r2SCAN+rVV10 gives BaMgRuP (P4/nmm, #129) a states at the Fermi level per eV per atom of its element (Ba 5d) of 0.56, a states at the Fermi level per eV per atom of its element (Ru 4d) of 0.35 and a states at the Fermi level per eV per atom of its element (P 3p) of 0.12. r²SCAN gives HfV₂ (I4/mmm, #139) a sizes of spin moments (with spin-orbit coupling, V) of 1.97 μB. r2SCAN+rVV10 gives SmErIn2Se4 (P2/m) (remark: 4f levels left out) an energy above hull of 55 meV/atom and a density of 6.35 g/cm³. r²SCAN predicts that CaZn₂Si₂ (I4/mmm, #139) has a reflectance (450 nm) of 52 %, a reflectance (550 nm) of 51 %, a reflectance (633 nm) of 51 % and a reflectance (650 nm) of 50 %. r²SCAN predicts that Sr₃AlN₃ (P2₁/c, #14) has a nearest neighbours (Al–N) of 1.92 Å and a nearest neighbours (Sr–N) of 2.49 Å. r²SCAN predicts that K₅SiO₄(OH) (C2/m, #12) has a field gradient Vzz (H) of 4.64 ×10²¹ V/m², a field gradient's asymmetry (H) of 0.01, a quadrupole coupling size (H) of 0.321 MHz, a highest NQR line (H) of 0.241 MHz, a field gradient Vzz (Si) of -0.34 ×10²¹ V/m² and a field gradient's asymmetry (Si) of 0.90. r²SCAN predicts that Sr2PdAuAs2 (P-6m2) has a states at Fermi level with spin-orbit coupling of 0.20 per eV per atom. r2SCAN+rVV10 shifted to the HSE06 gap predicts that In₄GeSe₄ (Pa3̄, #205) has a refractive index at long wavelengths of 2.96, an electronic permittivity of 8.74, a refractive index at 589 nm of 3.37, an onset of direct absorption at 1 per μm of 1.56 eV, a calculated onset above band gap of 0.03 eV and an onset of direct absorption at 10 per μm of 2.69 eV.